First-principles data

CuRhSrGe2 (I-4m2, No. 119) was studied in r²SCAN, where its 4p orbital population per Ge atom (occupied states) equals 3.2 and its occupied Ge 4p band centre relative to EF equals -3.09 eV.

Within r²SCAN, Al2Pt6Ni (Fmmm, No. 69) is found to have a 3d orbital population per Ni atom (occupied states) of 8.8, an occupied Ni 3d band centre relative to EF of -1.91 eV, a 5d orbital population per Pt atom (occupied states) of 9.0, an occupied Pt 5d band centre relative to EF of -3.55 eV, a 3p orbital population per Al atom (occupied states) of 2.2 and an occupied Al 3p band centre relative to EF of -5.05 eV.

InCm2SbO7 (Imma, No. 74) was studied in r²SCAN, where its 5s orbital population per In atom (occupied states) equals 0.5, its centroid of the occupied In 5s PDOS (E_VBM = 0) equals -5.37 eV, its 5p orbital population per In atom (occupied states) equals 0.7, its centroid of the occupied In 5p PDOS (E_VBM = 0) equals -3.81 eV, its Cm 6d orbital occupancy per atom equals 1.1 and its centre of the filled Cm 6d band with respect to the valence band maximum equals -3.48 eV.

Within r²SCAN+rVV10, C12H18Cu4I4N4 (P-1, No. 2) is found to have a 2p orbital population per C atom (occupied states) of 2.8, a centroid of the occupied C 2p PDOS (E_VBM = 0) of -6.50 eV, a 5p orbital population per I atom (occupied states) of 5.4 and a centroid of the occupied I 5p PDOS (E_VBM = 0) of -3.17 eV.

Within r²SCAN, Ni4CaGeP2 (P4/mmm, No. 123) is found to have a 3p orbital population per P atom (occupied states) of 4.0 and an occupied P 3p band centre relative to EF of -4.82 eV.

KAgZrTeSeS (P21/m) was studied in r²SCAN+rVV10, where its 3p orbital population per K atom (occupied states) equals 6.0, its centroid of the occupied K 3p PDOS (E_VBM = 0) equals -14.13 eV, its 4d orbital population per Ag atom (occupied states) equals 9.8, its centroid of the occupied Ag 4d PDOS (E_VBM = 0) equals -4.33 eV, its 4d orbital population per Zr atom (occupied states) equals 2.7 and its 5s orbital population per Te atom (occupied states) equals 1.8.

Within r²SCAN, Ti2S3 (dititanium trisulfide) (P2_1/m, No. 11) is found to have a 3d orbital population per Ti atom (occupied states) of 2.8, an occupied Ti 3d band centre relative to EF of -3.13 eV, a 3p orbital population per S atom (occupied states) of 4.6 and an occupied S 3p band centre relative to EF of -4.19 eV.

Sr2ZnGeSi2 (P63/mmc) was studied in r²SCAN, where its 3d orbital population per Zn atom (occupied states) equals 10, its occupied Zn 3d band centre relative to EF equals -7.49 eV, its 4s orbital population per Ge atom (occupied states) equals 1.7, its occupied Ge 4s band centre relative to EF equals -8.45 eV, its 4p orbital population per Ge atom (occupied states) equals 4.2 and its occupied Ge 4p band centre relative to EF equals -2.06 eV.

Fe2Y2Si2B (C2/m, No. 12) was studied in r²SCAN, where its 4d orbital population per Y atom (occupied states) equals 2.1, its occupied Y 4d band centre relative to EF equals -2.70 eV, its 3d orbital population per Fe atom (occupied states) equals 6.9, its occupied Fe 3d band centre relative to EF equals -2.13 eV, its 3p orbital population per Si atom (occupied states) equals 3.0 and its occupied Si 3p band centre relative to EF equals -3.08 eV.

PdIrMg2 (Fm-3m, No. 225) was studied in r²SCAN, where its 5d orbital population per Ir atom (occupied states) equals 8.7, its occupied Ir 5d band centre relative to EF equals -1.87 eV, its 4d orbital population per Pd atom (occupied states) equals 9.6 and its occupied Pd 4d band centre relative to EF equals -3.06 eV.

ordered ZnIn1.5Ga4.5 (Immm, No. 71) was studied in r²SCAN, where its 3d orbital population per Zn atom (occupied states) equals 9.9, its occupied Zn 3d band centre relative to EF equals -7.86 eV, its 5s orbital population per In atom (occupied states) equals 1.3, its occupied In 5s band centre relative to EF equals -4.18 eV, its 5p orbital population per In atom (occupied states) equals 1.5 and its occupied In 5p band centre relative to EF equals -4.35 eV.

Within r²SCAN+rVV10, PaInKCl6 (P-31c, No. 163) is found to have a 3p orbital population per K atom (occupied states) of 6.0, a centroid of the occupied K 3p PDOS (E_VBM = 0) of -14.02 eV, a 5s orbital population per In atom (occupied states) of 1.9, a centroid of the occupied In 5s PDOS (E_VBM = 0) of -3.34 eV, a 5p orbital population per In atom (occupied states) of 0.7 and a 6d orbital population per Pa atom (occupied states) of 2.1.